Q: What does MACE-MPA-0 (machine-learned potential) give for Co8Sn [I4/mmm]?
A: The lowest ω_opt(Γ) (< 0 if imaginary) is 113.6 cm^-1.

Task: estimate the DFT (r2SCAN) result for the (010) surface of Sc2InN3 [Pmmn] (9.1 Å film).
Answer: conduction band minimum below the vacuum level 2.57 eV

Task: estimate the DFT (r2SCAN) result for Ti3Mo2C5 [C2/m, monoclinic].
Answer: calculated electronic band gap 0.00 eV

Task: estimate the HSE06+D3 result for a sheet of Hf3TiSe8 [R-3m] (1 layer).
Answer: conduction band minimum below the vacuum level 5.04 eV

Q: What does DD-r²SCANH give for a Te-for-Se substitution (site 2 of 2) in Cd2Zn2SSe3 [Amm2, orthorhombic] (1 of 12 replaced)?
A: The calculated largest energy gap near the Fermi level is 2.144 eV and the calculated gap between the highest occupied and lowest unoccupied levels is 2.144 eV.

Q: What does hybrid DFT (HSE06) give for neutral interstitial Cu in Ca2IrCuN [P4/mmm, tetragonal] (30 atoms per supercell)?
A: The density of states within about 0.4 eV of the Fermi energy is 0.299 states/eV per atom.

Task: estimate the DFT (r2SCAN) result for a MgCd2S3(010) slab [Cmc21, orthorhombic] (3.5 Å slab).
Answer: VBM depth below vacuum 6.21 eV

Q: What does r²SCAN+rVV10 give for L12 MnPt3 [Pm-3m]?
A: The density of states within about 0.4 eV of the Fermi energy is 0.671 states/eV per atom, the spin polarisation in the vicinity of the Fermi level is 13.13 % and the largest local spin magnetic moment μ_spin is 4.091 μ_B.
Experiment gives MnPt3 (Pm-3m) an ordered moment of 3.6 μB (for Mn).

Task: estimate the hybrid DFT (HSE06) result for the (100) surface of RuCo2Ni2 [C2/m] (10.8 Å film) (remark: doubtful: the cells may be in different spin or electronic states, so their differences needn't come from the stated change).
Answer: density of states within about 0.2 eV of the Fermi energy 0.327 states/eV per atom, spin polarisation in the vicinity of the Fermi level -23.73 % and largest local spin magnetic moment μ_spin 2.263 μ_B

Q: What does DFT-LDA give for a slab model of the (10-11) surface of ZrGe2O6 (thickness ≈ 12 Å, indices referred to the ordered cell)?
A: The conduction band minimum below the vacuum level is 4.40 eV.

Q: What does HSE06+D3(BJ) give for a free-standing 2D crystal of Ga2S2Te [R-3m, rhombohedral] (1L)?
A: The density of states within about 0.2 eV of the Fermi energy is 0.185 states/eV per atom.

Task: estimate the DFT (r2SCAN) result for a neutral Cs monovacancy in CsGaP [Immm, orthorhombic] (30 atoms per supercell).
Answer: density of states within about 0.4 eV of the Fermi energy 0.208 states/eV per atom

Q: What does HSE12s give for a Ru-for-Ti substitution in L12 TiPt3 [Pm-3m, cubic] (1 of 8 replaced) (remark: doubtful)?
A: The density of states within about 0.4 eV of the Fermi energy is 0.270 states/eV per atom.

Q: What does DFT (PBEsol) give for neutral interstitial La in La6CN2O3 [C2/m, monoclinic] (36-atom simulation cell, with respect to the elemental phases)?
A: The energy of formation is 5.09 eV.

Q: What does hybrid DFT (HSE06) give for a Pt-for-Ag substitution in trisilver arsenate [P-43n, cubic] (1 of 12 replaced)?
A: The substitution energy E_sub is 1.45 eV.

Q: What does DFT (r2SCAN) give for Ti2NbZn3 [P4/mmm]?
A: The density of states within about 0.4 eV of the Fermi energy is 0.794 states/eV per atom.

Q: What does DFT (r2SCAN) give for Cs2Rb2K4PdPt3Te8 [P1, triclinic]?
A: The formation enthalpy is -0.95 eV atom⁻¹.

Task: estimate the DFT (r2SCAN) result for a Mn-for-Fe substitution in LiFeSi2O6 [C2/c, monoclinic] (1 of 4 replaced) (remark: not the ground state).
Answer: net spin magnetisation per cell 19 μ_B and largest local spin magnetic moment μ_spin 4.050 μ_B

Q: What does r²SCAN+D3(BJ) give for a Sb-for-S substitution (site 1 of 2) in KIrS2 [R3m, rhombohedral] (1 of 14 replaced)?
A: The substitution energy E_sub is 2.57 eV.

Q: What does DFT (PBEsol) give for a TiMnRhCo(110) slab [F-43m, cubic] (6.3 Å slab)?
A: The average nearest-neighbor distance is 2.492 Å, the film thickness (nucleus to nucleus) is 4.410 Å and the shortest interatomic distance is 2.392 Å.

Q: What does DFT-LDA give for the (100) surface of La4Sn2O [I4/mmm] (12.1 Å film)?
A: The density of states within about 0.2 eV of the Fermi energy is 1.090 states/eV per atom.

Task: estimate the DFT (r2SCAN) result for a neutral K monovacancy in K2ZnPo2 [Ibam, orthorhombic] (30-atom simulation cell, with respect to the elemental phases).
Answer: energy of formation 2.93 eV

Q: What does GAM give for the (010) surface of beta-B2O3 [Cmc21] (4.6 Å film) (remark: doubtful: it includes the strain energy of another functional's geometry)?
A: The γ_surf is 0.33 J m⁻².
When B2O3 (phase not stated) is measured, the mean surface energy is 0.096 J/m² (solid).

Q: What does DFT (PBEsol) give for a neutral S vacancy in Ba2Fe2OS2F2 [I4/mmm] (36-atom cell)?
A: The density of states within about 0.4 eV of the Fermi energy is 0.378 states/eV per atom, the spin polarisation in the vicinity of the Fermi level is -43.94 %, the net spin magnetisation per cell is 29.64 μ_B and the largest local spin magnetic moment μ_spin is 3.205 μ_B.

Task: estimate the DFT (r2SCAN) result for a neutral O monovacancy in Ba5Au2O8 [I4/mmm, tetragonal] (30 atoms per supercell).
Answer: mean outward NN displacement Δr around the defect -0.161 Å and maximum atomic displacement in the host lattice 0.428 Å

Task: estimate the DFT (PBEsol) result for a neutral Ti monovacancy (next to 3 O) in Ti8CO4 [P-4m2, tetragonal] (26-atom simulation cell, with respect to the elemental phases).
Answer: energy of formation 1.87 eV

Task: estimate the rev-vdW-DF2 result for a RuCuZn2(110) slab [Fm-3m, cubic] (4.2 Å slab) (remark: doubtful: it includes the strain energy of another functional's geometry).
Answer: γ_surf 1.46 J m⁻²

Q: What does r²SCAN+rVV10 give for a CoPt2Ni3(10-10) slab [P-3m1, trigonal] (6.8 Å slab)?
A: The net spin moment is 0.90 Bohr magnetons per atom.

Task: estimate the hybrid DFT (HSE06) result for a Fe3Al2(100) slab [Fdd2, orthorhombic] (8.6 Å slab) (remark: doubtful: the cells may differ in a second way, such as a distortion that only some of them made, so their differences needn't come from the stated change).
Answer: net spin moment 1.59 Bohr magnetons per atom

Task: estimate the vdW-DF2 result for a sheet of ZrS3.
Answer: calculated largest energy gap near the Fermi level 1.348 eV and calculated gap between the highest occupied and lowest unoccupied levels 1.348 eV

Q: What does DFT (PBEsol) give for a Hg2Zn3Se4Te(010) slab [R3m, rhombohedral] (6.3 Å slab)?
A: The conduction band minimum below the vacuum level is 4.24 eV.

Q: What does DFT (r2SCAN) give for a Mg4Pt2Ag(0001) slab [R-3m, rhombohedral] (14.2 Å slab)?
A: The density of states within about 0.2 eV of the Fermi energy is 0.350 states/eV per atom.